First-principles data

r2SCAN meta-GGA run on a P vacancy near the interface of Al2O3 on In-terminated InP(001), 4.9 Å into the InP from interface 2, the lower cation-terminated (001) face of InP against Al2O3, at a site bonded to 4 In (remark: one site in one model; one charge is only metastable; the same calculation in HSE06 missed its lab check) finished: energy of the +2/+1 transition level relative to the valence-band edge of InP = -0.32 eV